{"compound": "dissociative attachment process e + HfCl(NH3) → Cl⁻ + Hf(NH3) in the gas phase", "method": "CCSD(T)//ωB97X-D3(BJ)", "remark": "not checked against measurements", "reaction threshold energy from thermochemistry at 0 K [eV]": 2.07}
{"compound": "the gas-phase dissociative electron attachment e⁻ + GaMe2(CH2tBu) → GaMe(CH2tBu)⁻ + CH3", "method": "r2SCAN-D4//ωB97X-D3(BJ)", "remark": "not checked against measurements", "reaction threshold energy from thermochemistry at 0 K [eV]": 1.95}